| formula | case | theory | remark | result |
|---|---|---|---|---|
| bare W(110) | tris(cyclopentadienyl)lanthanum adsorbed on a full inhibitor layer of aniline (bound by aniline → C6H6N* + ½ H2; 2.7 per nm²), 1.48 nm² cell | transition-state theory on rev-vdW-DF2//r2SCAN+rVV10 | not checked against measurements; with estimated vibrations | Arrhenius E_des for intact molecular desorption at 250 °C 1.14 eV; log10(k_des/s⁻¹) for molecular desorption at 150 °C 5.9; log10(k_des/s⁻¹) for molecular desorption at 250 °C 8.6; log10(k_des/s⁻¹) for molecular desorption at 350 °C 10.3 |
| OH-terminated amorphous HfO2 (6.7 OH nm⁻²) | Hf(NO3)4 adsorbed on a full inhibitor layer of butanethiol (bound by BuSH + OH* → C4H9S* + H2O; 3.3 per nm²), 1.19 nm² of surface per supercell | ωB97M-V//r2SCAN+rVV10 | not checked against measurements; includes a rearrangement of the surface; one patch of a glass that a learned potential made | adsorption energy for molecular (undissociated) adsorption, negative if favorable -1.56 eV |
| bare ruthenium(0001) | reaction C8H18O3P* + H2O → OctPO3H2 + OH* at a full inhibitor layer of octylphosphonic acid (bound by OctPO3H2 → PC8H18O3* + ½ H2; 5.7 per nm²), 1.57 nm² of surface per supercell | rev-vdW-DF2//r2SCAN+rVV10 | r2SCAN+rVV10 missed its lab check on layers' densities and losses; a higher saddle may lie on the way; includes a rearrangement of the surface; other bonds change too | barrier height measured from the adsorbed state 3.38 eV |
| OH-terminated amorphous SiO2 (4.1 OH nm⁻²) | bis(ethylcyclopentadienyl)ruthenium adsorbed on a full inhibitor layer of phenylphosphonic acid (bound by PhPO3H2 + OH* → PC6H6O3* + H2O; 3.4 per nm²), 1.45 nm² of surface per supercell | HSE06-D3(BJ)//r2SCAN+rVV10 | not checked against measurements; one patch of a glass that a learned potential made; the slab has a lower form | adsorption energy for molecular (undissociated) adsorption, negative if favorable -0.76 eV |
| bare TiN(100) slab | reaction MoF6 → MoF5* + F* at a full inhibitor layer of acetic acid (bound by AcOH → C2H3O2* + ½ H2; 5.6 per nm²), 1.78 nm² surface unit cell, gas-phase pressure of 10 Pa | transition-state theory on optB88-vdW//r2SCAN+rVV10 | not checked against measurements; each molecule is taken to wait as the bound ion; from a constrained structure, not a true saddle; other bonds change too; the inhibitors move aside, over an unknown barrier; the top may be a constrained point on the way into the layer; with estimated vibrations | log10 of the rate constant of the reverse reaction in s⁻¹ at 400 °C 1.9 |
| bare Cu(111) | reaction Hf(OiPr)4 → Hf(OiPr)3* + OiPr* (Hf(OiPr)4 = tetraisopropoxohafnium) at a full inhibitor layer of acetic acid (bound by AcOH → C2H3O2* + ½ H2; 6.7 per nm²), less one molecule per cell,, 1.48 nm² cell | optB88-vdW//r2SCAN+rVV10 | not checked against measurements; the inhibitors move aside, over an unknown barrier | ΔE_TS (vs. separated reactants) 0.15 eV; barrier height measured from the adsorbed state 1.28 eV; shift of the transition-state energy by the inhibitor, inhibited less uninhibited surface, each at its best site 1.26 eV; ΔE, separated reactants → adsorbed products -0.10 eV |